First-principles data

With GGA-PBEsol, we obtain for a single Ta adatom on the Rh(111) surface a shortest interatomic distance to Rh at the top of the lowest hopping barrier of 2.26 Å, a transition-state height above the clean surface's topmost atom, for the lowest-barrier hop of 1.71 Å, a Bader charge at the transition state for the most favourable hop of 1.03 e and a Hirshfeld spin moment (absolute value) of the diffusing adatom at the top of the lowest hopping barrier of 0.00 Bohr magnetons.